First-principles data

## orthorhombic SnCdO3, (100) surface plane, 8.4 Å thick layer
DFT-PBEsol results
ionization potential: 6.49 eV

## Ti2Cr2C3 (titanium chromium carbide) (C2/m, #12), (001) surface plane, 14.4 Å thick layer
DFT-PBEsol results
net magnetic moment μ: 0.15 Bohr magnetons per atom

## intermetallic CoPd2 (Immm, #71), (001) surface plane, 12.1 Å thick layer
DFT (r2SCAN) results
DOS within ~0.2 eV of E_F: 0.621 states/eV per atom
spin polarization near the Fermi level: -59.20 %
max. atomic spin moment m_s: 2.285 μ_B

## PdPtSe2S2 (C2/m, #12)
TPSS results
remark: doubtful: it includes the strain energy of another functional's geometry
ΔH_f: -0.23 eV/atom

## AuAsTe, (010) film, about 8 Å thick (on the ordered crystal's own axes), with Sb for the outermost As
HSE03 results
DOS within ~0.2 eV of E_F: 0.321 states/eV per atom

## Ti2As (titanium arsenide) (P31m, #157), Sc_{Ti} center (12-fold site), 1 out of 18
DFT (r2SCAN) results
substitution energy E_sub: -0.03 eV

## B4P3Sb (Amm2, #38), neutral Va_{P} center (site 1 of 2), calculated in a cell of 64 atoms
DFT (r2SCAN) results
remark: doubtful: the moment doesn't fit the electron count, so bands are partly filled on this k-mesh
net magnetic moment of the simulation cell (spin only): 0.500 μ_B
max. atomic spin moment m_s: 0.099 μ_B

## intermetallic SrNiAl2 (R-3m, #166)
DFT-PBEsol results
θ_D^el: 360.1 K

## Ga2GeO5 (Pnnm, #58), C_{Ga} center (5-fold site), 1 out of 8
TASK results
remark: doubtful
calculated maximum bandgap in the neighbourhood of the Fermi energy: 2.131 eV

## SnGe3 (tin germanide) (I-42d, #122), In_{Sn} center, 1 out of 8
r2SCAN+SOC results
DOS within ~0.4 eV of E_F: 0.129 states/eV per atom

## AuRb5O2Te (P4/mmm, #123)
GW (G₀W₀@r2SCAN) results
calculated electronic band gap: 2.33 eV

## Cr3Si-type AlNb3, Pb_{Al} center, 1 out of 8
OFR2 results
remark: doubtful: it includes the strain energy of another functional's geometry
substitution energy E_sub: 1.02 eV